Simulation summary

With r2SCAN+rVV10, we obtain for zirconium fluoride in Cmcm a ΔHf of -3.97 eV atom⁻¹. Experiment gives ZrF4 (C2/c) a formation enthalpy of -445 kcal/mol, or -3.86 eV/atom (single crystal, 298 K).
With r2SCAN, we obtain for Na3NiF6 in P21/c a ΔHf of -2.63 eV atom⁻¹.
With r2SCAN+rVV10, we obtain for orthorhombic B6S a ΔHf of -0.32 eV atom⁻¹.
Calculations on TiMnFeAl in F-43m with r2SCAN yield a ΔHf of -0.24 eV atom⁻¹.
Calculations on Ca3Y7Co9RuC10 in P2 with r2SCAN yield a ΔHf of -0.23 eV atom⁻¹.
Calculations on Na4MgIn2TiS8 in C2/m with HSE06 yield a ΔHf of -1.21 eV atom⁻¹.
With r2SCAN+rVV10, we obtain for CrTeI in P3m1 a ΔHf of -0.54 eV atom⁻¹.
Calculations on Sc6MnNi in Pmc21 with r2SCAN yield a ΔHf of -0.12 eV atom⁻¹.
Calculations on MgCoS2 in P63/mmc with r2SCAN+rVV10 yield a ΔHf of -0.84 eV atom⁻¹.
With HSE06, we obtain for Zn2SnSe4 in I-42m a ΔHf of -0.65 eV atom⁻¹.
With r2SCAN+rVV10, we obtain for ScMn3P3 in P-31m a ΔHf of -0.81 eV atom⁻¹.
With r2SCAN, we obtain for Al12W5O33 in R-3 a ΔHf of -2.89 eV atom⁻¹.
Calculations on YAuRu2O6 in P-3 with r2SCAN yield a ΔHf of -1.63 eV atom⁻¹.
With r2SCAN+rVV10, we obtain for HfSn3O5 in P21/c a ΔHf of -2.22 eV atom⁻¹.
With r2SCAN+U+rVV10, we obtain for YCoTiI7 in C2/m a ΔHf of -1.02 eV atom⁻¹.
With r2SCAN, we obtain for BaSr5TiRu3TaO18 in R3 a ΔHf of -2.58 eV atom⁻¹.
Calculations on Dy2MoO5 in P4/m with r2SCAN yield a ΔHf of -3.27 eV atom⁻¹.
Calculations on AlSnN in Pmn21 with r2SCAN+rVV10 yield a ΔHf of -0.86 eV atom⁻¹.
Calculations on Sr4CaSi2 in P63/mmc with r2SCAN yield a ΔHf of -0.30 eV atom⁻¹.
With r2SCAN, we obtain for Ca7Ni13 in Pmna a ΔHf of -0.11 eV atom⁻¹.
With r2SCAN, we obtain for ordered Cs2Te0.25Se0.75 in Pm a ΔHf of -1.27 eV atom⁻¹.
Calculations on FeWCl6 in Cm with r2SCAN+U+rVV10 yield a ΔHf of -1.03 eV atom⁻¹.
With r2SCAN+U+rVV10, we obtain for vanadium(V) fluoride in P21 (without spin polarization) a ΔHf of -2.77 eV atom⁻¹. When VF5 (orthorhombic, Pnma) is measured, the formation enthalpy is -2.558 eV/atom.
Calculations on La4CoC3 in Pm-3m with r2SCAN yield a ΔHf of 0.29 eV atom⁻¹.